Compound  System  Functional  Remark  ¹⁷O QCC (C_Q) [MHz]
amorphous InGaZnO4 (cooled at 270 K/ps)  O atom (bonded to 2 In and 2 Zn; 3.61 Å from the defect) at an O vacancy holding one H (charge +1; as H on metal; the missing O was bonded to 1 In and 2 Zn; nearest metals Zn at 1.8 Å, In at 2.2 Å, Zn at 2.3 Å, In at 2.8 Å and Ga at 3.1 Å)  LAK on r²SCAN geometries  such values missed their lab check; a learned potential made the glass; includes a lasting rearrangement of the glass; the sign means little, as η is near 1  4.00